Calculated properties

crystal & case & functional & remark & Rice-Wang change in work of separation per solute atom, solute at its most stable site on either fracture surface (negative if embrittling) [eV] & change in ideal work of separation per area, solute in its most stable free-surface site on either side [J/m²] \\
\hline
sulfur at the Σ11 (332)[1$\bar{1}$0] symmetric tilt boundary of body-centered cubic Mo & one solute per 0.93 nm² of boundary area & r²SCAN & only its sign was checked against measurements & -2.25 & -0.39 \\